AgIn3 (P4/mmm) | r2SCAN | average Bader charge of Ag -0.29 e | average Bader charge of In 0.10 e
DyBi2O4Cl (#123) | r2SCAN | average Bader charge of Dy 2.25 e | average Bader charge of Bi 1.89 e | average Bader charge of O -1.31 e | average Bader charge of Cl -0.78 e
MoMnRh14 (#123) | r2SCAN | average Bader charge of Mo 1.03 e | average Bader charge of Mn 0.92 e | average Bader charge of Rh -0.14 e
Zr3Fe3GaGe2 (P-62m) | r2SCAN | average Bader charge of Zr 1.47 e | average Bader charge of Fe -0.18 e | average Bader charge of Ga -0.80 e | average Bader charge of Ge -1.52 e